First-principles data

cyclo-CH₂CH₂CH₂CH₂CH₂ adsorbed on Pt(111) / r2SCAN+rVV10//rev-vdW-DF2 (remark: the same calculation in rev-vdW-DF2 missed its lab check) / ΔE_ads (negative for stable adsorption): -0.80 eV / formation energy relative to CH₄(g) and H₂(g): 3.12 eV
Cu(P(CH3)3)(acac) adsorbed on Al-terminated θ-CuAl2(001) precovered with 21.9 Cu per nm², 1.83 nm² cell, acac: acetylacetonate / RPBE//rev-vdW-DF2 (remark: the same calculation in rev-vdW-DF2 missed its lab check on clean surfaces; the surface itself rearranges; a bond is so stretched that an adsorbate may be little more than its pieces; the layer rearranges into a lower form than its reference; an adsorbed state may be short-lived; it may split as it lands; the layer is metastable) / ΔE_ads (negative for stable adsorption): -0.53 eV
atomic I coadsorbed with a pre-existing PF₃ adlayer (1.7 nm⁻²) on Si-terminated NiSi₂(111), lateral cell area: 1.15 nm² / RPBE//rev-vdW-DF2 (remark: the same calculation in rev-vdW-DF2 missed its lab check on clean surfaces; an adsorbed state may be short-lived) / ΔE_ads (negative for stable adsorption): -2.18 eV / coverage-induced change in adsorption energy from the clean surface (positive if weaker): -0.11 eV
pyridine adsorbed on α-cristobalite SiO2(101) with 4.9 OCH3 per nm², 0.61 intact molecules per nm² / ωB97M-V//r2SCAN+rVV10 (remark: not checked against measurements; distant slab atoms move, so it may depend on the cell's size) / binding energy to the surface (negative if bound): -0.50 eV